DFT results

ωB97M-V//r2SCAN+rVV10 gives CF2 adsorbed on Si(111), with one CH3 on each top Si atom (coverage 0.87 per nm², intact) (remark: not checked against measurements; at best metastable, as a reacted form is lower in r2SCAN+rVV10) an E_ads (negative for stable adsorption) of -0.13 eV. rev-vdW-DF2//r2SCAN+rVV10 predicts that SiH2(NHtBu)2 adsorbed on bare anatase TiO2(101) (coverage 0.52 per nm², intact) (remark: not checked against measurements; at best metastable, as a reacted form is lower in r2SCAN+rVV10) has an E_ads (negative for stable adsorption) of -1.22 eV. rev-vdW-DF2 gives N2H4 adsorbed on Mo(110) already carrying 10.7 F adatoms per square nanometre (slab cell with a surface area of 1.12 nm²) (remark: this method missed its lab check on clean surfaces; the layer has a lower arrangement that the search missed) an adsorption energy (negative values indicate binding) of -2.18 eV and a change in adsorption energy relative to the clean surface (positive = weaker binding) of -0.44 eV. ωB97M-V//r2SCAN+rVV10 predicts that WF6 adsorbed on Si-CH3-terminated a-SiO2 (4.1 Si-CH3 nm⁻²) (molecular adsorption, coverage 0.69 nm⁻²) (remark: not checked against measurements; one small patch, and a learned potential made the glass) has an E_ads (negative for stable adsorption) of -0.46 eV. rev-vdW-DF2//r2SCAN+rVV10 gives P(OEt)3 adsorbed on hydroxylated α-Al2O3(0001), with 15.3 bridging OH per nm² (coverage 0.73 per nm², intact) (remark: not checked against measurements) an E_ads (negative for stable adsorption) of -0.92 eV. r2SCAN+rVV10 gives Sn(NMe2)4 adsorbed on amorphous HfO2 with 6.7 OH per nm² (molecular adsorption, coverage 0.84 nm⁻²) (remark: not checked against measurements; one small patch, and a learned potential made the glass; at best metastable, as a reacted form is lower in r2SCAN+rVV10; a bond of the surface opens) an E_ads (negative for stable adsorption) of -1.95 eV. rev-vdW-DF2 predicts that adsorbed PF3 on bare Cu(111) (molecular adsorption, coverage 1.14 nm⁻²) (remark: the same calculation in r2SCAN+rVV10 missed its lab check) has an E_ads (negative for stable adsorption) of -0.69 eV. r2SCAN+rVV10//rev-vdW-DF2 gives Ru(acac)3 adsorbed on Ru(0001) precovered with 3.8 NH per nm² (1.59 nm² cell, acac: acetylacetonate) (remark: the same calculation in rev-vdW-DF2 missed its lab check on clean surfaces) an adsorption energy (negative values indicate binding) of -2.74 eV and a change in adsorption energy relative to the clean surface (positive = weaker binding) of 1.06 eV. RPBE//rev-vdW-DF2 gives AlCl3 adsorbed on Ir(111) (remark: the same calculation in rev-vdW-DF2 missed its lab check) an adsorption energy (negative values indicate binding) of -0.84 eV and an E_form (ref. Al(s), HCl(g), H2(g)) of -3.73 eV.